Simulation summary

## reaction Rh(CH2CHCHCH2)(Cp)* → Rh(cyclo[CCHCHCHCH])(CH2CHCHCH2)* + H* on Rh(111) precovered with 5.7 NH per nm², surface cell area 1.57 nm²
rev-vdW-DF2 results
transition-state C–H bond length for the bond being broken: 1.61 Å
magnitude of the imaginary frequency at the transition state in the rigid-slab approximation: 740 cm^-1
total net Bader charge of the adsorbed species in the TS geometry: -0.30 e
zero-point energy correction to the forward activation energy: -0.14 eV

## cyclo[CH(O)CHCHCH2CHCH]_ads → cyclo[CH(O)CHCHCHCHCH]_ads + H_ads at the iridium (100) surface
rev-vdW-DF2 results
transition-state C–H bond length for the bond being broken: 1.58 Å
magnitude of the imaginary frequency at the transition state in the rigid-slab approximation: 863 cm^-1
total net Bader charge of the adsorbed species in the TS geometry: -0.54 e
zero-point energy correction to the forward activation energy: -0.20 eV